Computed values

Task: estimate the r2SCAN result for BaGaGe (P6$_3$/mmc).
Answer: formation energy -0.65 eV/atom

Q: What does r²SCAN+U give for Mg$_8$V$_5$O$_{16}$ (C2/m)?
A: The density is 3.96 g/cm³ and the energy above competing phases is 78 meV/atom.

Task: estimate the r2SCAN result for LiPd$_2$Ag$_3$ (Cmmm).
Answer: net magnetic moment 0.00 μB/atom

Q: What does r2SCAN give for CoMnN$_2$ (R3m)?
A: The calculated band gap is 0.00 eV.

Task: estimate the G₀W₀@r²SCAN, before the exciton result for Y2Si3O3N4 (P21).
Answer: calculated band gap by G0W0, before the exciton 5.34 eV

Task: estimate the r2SCAN result for the (110) surface of YAG (Y3Al5O12) (Ia-3d).
Answer: surface energy 2.31 J/m2

Task: estimate the r²SCAN+rVV10 result for the (111) cubic Cs$_2$AgSbCl$_6$ surface.
Answer: surface energy 0.27 J/m2

Q: What does r2SCAN give for Ho5Tl4 (P63/mcm) (remark: 4f moments left out; the magnetic order is undecided)?
A: The largest atomic moment is 0.07 μB, the magnetisation is 0.02 T, the size of the spin polarisation at Fermi level is 15 % and the lead of parallel spins over the best other order is 1 meV per magnetic atom.

Task: estimate the r2SCAN result for Zr$_{10}$Sn$_7$ (P-31m).
Answer: formation energy -0.64 eV/atom

Q: What does HSE06 give for CaNiF6 (R-3)?
A: The calculated least direct gap is 4.42 eV.

Q: What does r²SCANh give for PrY7Ta24N48 (Cm) (remark: 4f levels left out)?
A: The calculated band gap with spin-orbit coupling is 1.37 eV.

Task: estimate the HSE06 result for Al$_4$C$_2$SeS (P3m1).
Answer: calculated least direct gap 4.05 eV, calculated band gap with spin-orbit coupling 3.32 eV, density 2.93 g/cm³ and energy above competing phases -21 meV/atom

Q: What does the study of a defect in DD-RSH-CAM (with r²SCAN+rVV10's lattice and size correction) give for a vacant selenium site in wurtzite MgSe?
A: The defect's acceptor level by DD-RSH-CAM, above the valence-band top is 4.52 eV, the defect's deepest level by DD-RSH-CAM, from the nearer band edge is 1.85 eV and the anion vacancy's donor level below the conduction-band bottom, by DD-RSH-CAM is 1.85 eV.

Task: estimate the HSE06 result for MoN$_2$ (P-6m2).
Answer: calculated least direct gap 1.76 eV

Q: What does PBEsol give for Li$_2$SnSiS$_4$ (I-42m)?
A: The net magnetic moment is 0.00 μB/atom.

Q: What does r2SCAN give for pyrochlore Ca$_2$Ta$_2$O$_7$?
A: The net magnetic moment is 0.00 μB/atom.

Task: estimate the an optimally tuned hybrid with spin-orbit coupling result for Zn$_3$Al$_2$Te$_6$ (C2).
Answer: calculated band gap 2.46 eV

Task: estimate the r2SCAN result for chalcopyrite CuAlS$_2$ (I-42d).
Answer: density-of-states mass of the electrons 0.54 mₑ, density-of-states mass of the holes 1.46 mₑ, electrons' least distance to the next band, among the states near their edge 0.02 eV, electron mass in the lightest direction 0.34 mₑ, electron mass in the heaviest direction 0.62 mₑ and distance from the electrons' edge to the other spin's 0.00 eV
Experiment gives it an electron mass of 0.12 m_e (single crystal, exciton reflectivity analysis).

Task: estimate the r²SCAN+U result for LuVO$_3$ perovskite.
Answer: volume 10.9 Å³/atom

Q: What does r2SCAN give for Ta$_{11}$V$_4$ (P4$_2$/mnm)?
A: The volume is 17.1 Å³/atom.

Q: What does the study of a defect (r²SCAN, against HSE06's band edges) give for V on Sn's site in BeSnAsP (Cc)?
A: The defect's formation energy in mid-gap, under the growth that favours it is 1.63 eV.

Task: estimate the r2SCAN result for Ti$_{16}$Sn$_3$RuO$_{40}$ (P1).
Answer: volume 10.7 Å³/atom

Q: What does r2SCAN give for HfTaC$_2$ (P4/mmm)?
A: The formation energy is -0.90 eV/atom.

Q: What does DD-RSH-CAM with spin-orbit coupling give for Ag$_2$In$_2$Se$_3$S (C2)?
A: The calculated band gap is 1.50 eV.

Q: What does r²SCAN+rVV10 give for SrZnB$_2$O$_5$ (C2)?
A: The volume is 11.6 Å³/atom.

Q: What does HSE06 give for In$_2$TiO$_5$ (Pnma)?
A: The net magnetic moment is 0.00 μB/atom.

Task: estimate the RPBE result for the (101) surface plane of dysprosium ruthenium boride (DyRu2B) (Pnma) (remark: on (101), next to Dy and Ru).
Answer: barrier to splitting adsorbed N2 in RPBE 2.02 eV, barrier to splitting gaseous N2 in RPBE 0.34 eV, energy of N2's fragments side by side in RPBE -0.54 eV and transition-state energy for splitting N2 in RPBE 0.344 eV

Task: estimate the r2SCAN result for Li2PtGa (F-43m).
Answer: calculated band gap 0.00 eV

Q: What does r2SCAN give for interstitial H in ThCu2Ga3 (P6/mmm)?
A: The binding energy of one added H atom is -0.17 eV, the volume that one added H atom takes up is 4.1 Å³ and the change of the cell's net moment with one H atom added is 0.00 μB.

Task: estimate the r2SCAN result for the (110) Fe$_2$Co$_3$ surface (I4/mmm).
Answer: adsorption energy of H2O by r2SCAN -0.55 eV, adsorption energy of NH3 by r2SCAN -0.89 eV and adsorption energy of H2O less that of NH3 by r2SCAN 0.342 eV

Q: What does HSE06 give for NaLaScSbO$_6$ (Pc)?
A: The formation energy is -2.67 eV/atom.

Q: What does r2SCAN give for an interstitial nickel atom in Pd$_7$Au$_5$ (C2/m)?
A: The binding energy of one added Ni atom is -2.16 eV, the volume that one added Ni atom takes up is 20.4 Å³ and the change of the cell's net moment with one Ni atom added is 4.6 μB.